First-principles data

## InBiS [C2/m, No. 12]
rVV10 results
remark: without LO-TO splitting
highest zone-center phonon frequency: 238 cm⁻¹

## FeRh4AuGa2 [P4/mmm, No. 123], point defect Rh_Ga^{×} (next to 4 Fe and 8 Rh), 32-atom cell
HSE06 results
density of states within about 0.4 eV of the Fermi level: 0.418 states/eV per atom
spin polarisation near the Fermi level: -15.29 %
largest spin moment on one atom: 3.661 μB

## AcHO2 [P2_1/m, No. 11], (100) slab, 13.0 Å film
TPSS results
electron affinity: 1.22 eV

## Y6C2PS3 [C2/m, No. 12]
PBEsol results
bulk modulus: 105 GPa

## In3Ag5 [Amm2, No. 38]
vdW-DF2 results
remark: doubtful: it includes the strain energy of another functional's geometry
energy of mixing from Ag and In in the P63/mmc structure: 60.54 meV/atom

## InGa6P7 [R3, No. 146], point defect Va_P^{×} (site 3 of 3), 28-atom cell, from the pure elements
PBEsol+D3(BJ) results
remark: doubtful: it includes the strain energy of another functional's geometry
formation energy: 3.25 eV

## Pd4AuSn [C2/m, No. 12], (110) slab, 14.2 Å film
r²SCAN+D3(BJ)-ATM results
surface energy: 1.75 J/m²

## Ca2RuZn3 [R-3m, No. 166], point defect Na_Ca, 1 in 8
BEEF-vdW results
density of states within about 0.4 eV of the Fermi level: 0.495 states/eV per atom

## Ti5Cu [Cmmm, No. 65], point defect Li_Cu, 1 in 6
r2SCAN results
lattice constant a: 4.044 Å
lattice constant b: 11.95 Å
lattice constant c: 4.048 Å
mean distance from the doped site to its 12 nearest neighbours: 2.894 Å
change in volume per atom: 0.826 %

## ordered Ta0.5Nb2.5Ir [P-4m2, No. 115], point defect Va_Nb^{×} (site 1 of 2), 32-atom cell, from the pure elements
r²SCAN+SOC results
remark: doubtful: it includes the strain energy of another functional's geometry
formation energy: 3.32 eV

## Pb4SSe2Te [R3m], (11-20) surface, 10.8 Å film
HSE06 results
ionization potential: 4.91 eV

## ordered W0.5Mo0.5SSe [Pmc2_1, No. 26], sheet, 2 layers
rev-vdW-DF2 results
ionization potential: 5.44 eV

## Ir2ZnGa [P4/mmm, No. 123], point defect Va_Ga^{×}, 32-atom cell
r2SCAN results
density of states within about 0.4 eV of the Fermi level: 0.433 states/eV per atom

## Nb10C7 [C2/m, No. 12], (110) slab, 9.7 Å film
HSE06 results
remark: doubtful: it includes the strain energy of another functional's geometry
surface energy: 3.81 J/m²

## Cs2MoOF5 [I4mm, No. 107]
HSE06 results
formation energy: -2.79 eV per atom

## ReMoAu10 [Imm2, No. 44]
PET-OMat-S (machine-learned potential) results
shear modulus (Hill average): 41.02 GPa
Young's modulus (Hill average): 113.0 GPa
highest zone-centre vibration of the computed cell: 161.8 cm⁻¹
energy of mixing from MoAu5 and ReAu5 in the P-62m structure: -0.481 meV/atom
Poisson's ratio (Hill average): 0.378
longitudinal speed of sound in a polycrystal: 3.414 km/s

## NiCu4Al2 [Cm, No. 8], (010) slab, 8.9 Å film
r2SCAN results
surface energy: 1.80 J/m²

## FrZnAs [P-6m2], Ga substituting for Zn, 1 in 12
HSE06 results
calculated widest gap near the Fermi level: 0.632 eV
calculated gap between filled and empty levels: 0.000 eV

## Ba3In2O5Se [P4/mmm], P substituting for Se, 1 in 4
SevenNet-l3i5 (machine-learned potential) results
substitution energy: 2.56 eV

## Ta3AlC [Cmcm, No. 63]
PBEsol results
density of states within about 0.4 eV of the Fermi level: 0.386 states/eV per atom
shear modulus (Hill average): 102.8 GPa
Young's modulus (Hill average): 266.4 GPa
Poisson's ratio (Hill average): 0.296

## Ti3Ru4Al [I4/mmm, No. 139]
HSE06 results
calculated band gap: 0.00 eV

## In3Se2 [R-3m, No. 166], (10-11) slab, 10.5 Å film
PBEsol results
work function: 4.39 eV

## LaCo [P6_3/mmc, No. 194], point defect Va_La^{×}, 32-atom cell
PBEsol results
remark: doubtful
net spin moment of the cell: 7.337 μB

## AlP3, (10-11) film, about 10 Å thick, with Ga for the outermost Al
PBEsol results
ionization potential: 4.64 eV